Simulation summary

SnSi$_2$ (space group No. 119), +0.8% biaxial strain in the (110) plane
functional: LDA
lowest optical phonon at the zone centre (negative if imaginary): 68.75 cm⁻¹

MgSiN$_2$ (space group No. 156)
functional: PBE
lowest optical phonon at the zone centre (negative if imaginary): 207.6 cm⁻¹

ordered Mo$_{0.5}$W$_{0.5}$O$_3$ (space group No. 123), +1.5% biaxial strain in the (001) plane, other dimensions held
functional: LDA
lowest optical phonon at the zone centre (negative if imaginary): -687.9 cm⁻¹

SnPtS$_2$Se$_2$ (space group No. 6)
functional: PET-OMat-S+D3(BJ) (machine-learned potential)
lowest optical phonon at the zone centre (negative if imaginary): 92.67 cm⁻¹